DFT results

| Compound | Symmetry | Case | Method | Remark | Result |
|---|---|---|---|---|---|
| Re6Se7I4 | #161 | Te_I defect, site 6a at 0 0 0.14 | r2SCAN+rVV10 with HSE06 band edges | further charges may be stable | unpaired-electron count n_unp at a net charge of 0 1; unpaired-electron count n_unp at a net charge of -1 0.00 |
| indium gallium zinc oxide | #63 | N_O defect, site 8g at 0.24 0.51 0.25 | r2SCAN with HSE06 band edges | - | unpaired-electron count n_unp at a net charge of 0 1; unpaired-electron count n_unp at a net charge of -1 0.00 |
| ordered AgIn0.5Al0.5O2 | #164 | Mg_Al defect | r2SCAN with HSE06 band edges | further charges may be stable | unpaired-electron count n_unp at a net charge of 0 1; unpaired-electron count n_unp at a net charge of -1 0.00 |
| ordered AgIn0.5Al0.5Se2 | #82 | Vac_Se defect | r2SCAN+rVV10 with HSE06 band edges | - | unpaired-electron count n_unp at a net charge of +2 0.00; unpaired-electron count n_unp at a net charge of 0 0.00; unpaired-electron count n_unp at a net charge of -1 1 |